## Sr2Pt3InSn4 [P-4m2]
r²SCAN results
Sr 4d partial density of states at the Fermi level per eV per Sr atom: 0.34
Pt 5d partial density of states at the Fermi level per eV per Pt atom: 0.24
In 5s partial density of states at the Fermi level per eV per In atom: 0.064
In 5p partial density of states at the Fermi level per eV per In atom: 0.19
Sn 5s partial density of states at the Fermi level per eV per Sn atom: 0.046
Sn 5p partial density of states at the Fermi level per eV per Sn atom: 0.39